DFT results

Calculations on a C substitutional on O (CO) in magnesia (charge +1, spin 3/2, about Oh symmetry, nucleus: Mg with 5 O at 1.98 to 2.10 Å and 1 C at 2.25 Å, 2.25 Å from the atom with the most spin, mean of 6 alike) with PBEsol on HSE06 geometries (remark: the isotropic part lacks core polarization) yield an isotropic part of the ²⁵Mg hyperfine tensor of -1.24 MHz and an anisotropic ²⁵Mg hyperfine coupling constant b (A∥ = a + 2b) of -0.72 MHz.